DFT results

Within r2SCAN meta-GGA, Sc4Sn2CN (P-3m1) is found to have a phonon energy at which the cumulative resistivity at 77 K reaches 50% of its total of 11 meV. InZrIr2 (#139) was studied in r2SCAN meta-GGA, where its phonon energy at which the cumulative resistivity at 77 K reaches 50% of its total equals 12 meV. Sc2SbSe (#59) was studied in PBEsol + SOC, where its phonon energy at which the cumulative resistivity at 77 K reaches 50% of its total equals 17 meV. Zn2Rh4ZrMg (#123) was studied in r2SCAN meta-GGA, where its phonon energy at which the cumulative resistivity at 77 K reaches 50% of its total equals 14 meV. filled skutterudite Ru4BaP12 was studied in r2SCAN meta-GGA, where its phonon energy at which the cumulative resistivity at 77 K reaches 50% of its total equals 18 meV. Sr2Cu6P5 (I4/mmm) was studied in r2SCAN meta-GGA, where its phonon energy at which the cumulative resistivity at 77 K reaches 50% of its total equals 8.1 meV. Al2Sr3Ge2 (#71) was studied in r2SCAN meta-GGA, where its phonon energy at which the cumulative resistivity at 77 K reaches 50% of its total equals 14 meV. Within PBEsol + SOC, Ru3Ta (#221) is found to have a phonon energy at which the cumulative resistivity at 77 K reaches 50% of its total of 15 meV. Ni2LaSi2 (#139) was studied in r2SCAN meta-GGA, where its phonon energy at which the cumulative resistivity at 77 K reaches 50% of its total equals 12 meV. Hf2Au (I4/mmm) was studied in r2SCAN meta-GGA, where its phonon energy at which the cumulative resistivity at 77 K reaches 50% of its total equals 7.1 meV. Within r2SCAN meta-GGA, L12 Al3Hf (#221) is found to have a phonon energy at which the cumulative resistivity at 77 K reaches 50% of its total of 14 meV. ZrSi2 (Pnma) was studied in r2SCAN meta-GGA, where its phonon energy at which the cumulative resistivity at 77 K reaches 50% of its total equals 19 meV. Within r2SCAN meta-GGA, Cu2Nb (#191) is found to have a phonon energy at which the cumulative resistivity at 77 K reaches 50% of its total of 19 meV. Within PBEsol + SOC, MgCuSn (F-43m) is found to have a phonon energy at which the cumulative resistivity at 77 K reaches 50% of its total of 14 meV. AlAg2Sc (#225) was studied in r2SCAN meta-GGA, where its phonon energy at which the cumulative resistivity at 77 K reaches 50% of its total equals 7.4 meV. AlHf4As (#97) was studied in PBEsol + SOC, where its phonon energy at which the cumulative resistivity at 77 K reaches 50% of its total equals 12 meV. Al6AuSr (#123) was studied in r2SCAN meta-GGA, where its phonon energy at which the cumulative resistivity at 77 K reaches 50% of its total equals 11 meV. Within r2SCAN meta-GGA, Ni5Ga3 (Cmmm) is found to have a phonon energy at which the cumulative resistivity at 77 K reaches 50% of its total of 16 meV. Sn3Ba (#194) was studied in r2SCAN meta-GGA, where its phonon energy at which the cumulative resistivity at 77 K reaches 50% of its total equals 6.6 meV. Within PBEsol + SOC, CuPt2Mg3Y3 (#189) is found to have a phonon energy at which the cumulative resistivity at 77 K reaches 50% of its total of 11 meV. Ir4Ca3Ge4 (#217) was studied in r2SCAN meta-GGA, where its phonon energy at which the cumulative resistivity at 77 K reaches 50% of its total equals 11 meV. Within r2SCAN meta-GGA, ordered Sc5Ge1.5Si1.5 (#189) is found to have a phonon energy at which the cumulative resistivity at 77 K reaches 50% of its total of 16 meV. Within r2SCAN meta-GGA, alpha-ZrSi (Pnma) is found to have a phonon energy at which the cumulative resistivity at 77 K reaches 50% of its total of 21 meV. GaV3C (#63) was studied in r2SCAN meta-GGA, where its phonon energy at which the cumulative resistivity at 77 K reaches 50% of its total equals 17 meV. NiBa2Si3 (#189) was studied in r2SCAN meta-GGA, where its phonon energy at which the cumulative resistivity at 77 K reaches 50% of its total equals 9.5 meV. Hf3Se2 (I4/mmm) was studied in r2SCAN meta-GGA, where its phonon energy at which the cumulative resistivity at 77 K reaches 50% of its total equals 9.7 meV. Within r2SCAN meta-GGA, RhScSi2 (#62) is found to have a phonon energy at which the cumulative resistivity at 77 K reaches 50% of its total of 19 meV. Within r2SCAN meta-GGA, InAg3Mg2La3 (#38) is found to have a phonon energy at which the cumulative resistivity at 77 K reaches 50% of its total of 7.6 meV. Within PBEsol + SOC, cubic Laves phase Cr2Ta is found to have a phonon energy at which the cumulative resistivity at 77 K reaches 50% of its total of 18 meV. Within r2SCAN meta-GGA, shandite-type Sn2Ni3S2 is found to have a phonon energy at which the cumulative resistivity at 77 K reaches 50% of its total of 12 meV. Au2Sr (#74) was studied in r2SCAN meta-GGA, where its phonon energy at which the cumulative resistivity at 77 K reaches 50% of its total equals 5.0 meV. Within r2SCAN meta-GGA, Al2Pt5Y (#139) is found to have a phonon energy at which the cumulative resistivity at 77 K reaches 50% of its total of 11 meV.